Calculated properties

| formula | symmetry | system | method | remark | theoretical electronic band gap [eV] |
|---|---|---|---|---|---|
| Al₄NPAs₂ | I4̄2m, No. 121 | - | r²SCAN0 | - | 2.20 |
| Sc4TeS | Imma | - | v2-sregTM | - | 0.00 |
| (010)-oriented MgSnZn₂O₄ surface | Cm, No. 8 | 6.7 Å film | HSE12 | - | 3.52 |
| (110)-oriented Ti₃MoRh₂ surface | P4/mmm, No. 123 | 6.6 Å film | hybrid DFT (HSE06) | - | 0.00 |
| (101̄0)-oriented IrRh₂CoAl₄ surface | R3̄m, No. 166 | 6.0 Å film | DFT (LDA) | - | 0.00 |
| HfTa₂SnSe₈ | P2/m, No. 10 | freestanding sheet, 1 layer | rVV10 | - | 0.00 |
| (311)-oriented Cu3Au-type TaIr₃ surface | - | 5.9 Å film | hybrid DFT (HSE06) | - | 0.00 |
| (010)-oriented RuRhTe₄ surface | P2₁/c, No. 14 | 12.8 Å film | DFT (LDA) | - | 0.00 |
| TaWMo | - | thin (100)-oriented layer, about 13 Å thick, with Co for the outermost Mo | DFT (r2SCAN) | - | 0.00 |
| BiAuF₆ | Immm, No. 71 | - | hybrid DFT (HSE06) | - | 0.00 |
| SrAu₂Al₂ | - | thin (100)-oriented layer, about 9 Å thick (on the ordered crystal's own axes), with Ga for the outermost Al | hybrid DFT (HSE06) | - | 0.00 |
| CaYS₂ | C2/m, No. 12 | - | hybrid DFT (HSE06) | - | 0.00 |
| ZnMoN2 | P63mc | (11-20) surface, 4.3 Å film | optB88-vdW | doubtful: the gap is so narrow that the bands may be crossed or inverted | 0.07 |
| Cs₂K₂Mg₄SbAs₃ | I4mm, No. 107 | - | DFT (LDA) | - | 0.79 |
| (010)-oriented Ti₄W surface | P2₁/m, No. 11 | 6.9 Å film | r²SCAN+SOC | - | 0.00 |
| Ca₂PtO₄ | Pbam, No. 55 | - | evGW0@r²SCAN | - | 3.15 |
| (100)-oriented Sc₅Co surface | C2/m, No. 12 | 5.1 Å film | hybrid DFT (HSE06) | - | 0.00 |
| (110)-oriented Hf₃Mn₂Pd surface | P4/mmm, No. 123 | 9.0 Å film | PBEsol+DMFT | - | 0.00 |
| MnCo3Ga2 | Cmmm | (010) surface, 11.9 Å film | PBEsol+DMFT | - | 0.00 |
| (112̄0)-oriented CdCN₂ surface | R3̄m, No. 166 | 15.9 Å film | hybrid DFT (HSE06) | - | 3.33 |
| (101̄0)-oriented La₃Pd₂NiSn₃ surface | P6̄2m, No. 189 | 6.6 Å film | HSE12s | - | 0.00 |
| LaYAgCu | - | thin (110)-oriented layer, about 8 Å thick, with Au for the outermost Ag | hybrid DFT (HSE06) | - | 0.00 |
| Rh2PdSn | I4/mmm | - | DFT-PBEsol | - | 0.00 |
| CaY₂Ag₆ | P6/mmm, No. 191 | - | hybrid DFT (HSE06) | - | 0.00 |
| Sr₆TeS₄Se | C2/m, No. 12 | - | HSE12s | - | 2.94 |
| Mo₃PtSe₃STe₄ | Cm, No. 8 | - | DFT (r2SCAN) | - | 0.00 |
| (010)-oriented TiNi₂CuAl₂ surface | Amm2, No. 38 | 4.2 Å film | hybrid DFT (HSE06) | - | 0.00 |
| Ni8N | Fm-3m | (111) surface, 16.4 Å film | HISS | - | 0.00 |
| ZrTi3Nb3 | P21/m | - | hybrid DFT (HSE06) | - | 0.00 |
| CaIr2RhAl4 | R-3m | (10-10) surface, 4.9 Å film | hybrid DFT (HSE06) | - | 0.00 |
| AuCoO₂ | P6₃/mmc, No. 194 | - | DFT-PBEsol | doubtful: the gap is so narrow that the bands may be crossed or inverted | 0.08 |
| Hf2ZrS5Te | P1 | - | rev-vdW-DF2 | - | 0.57 |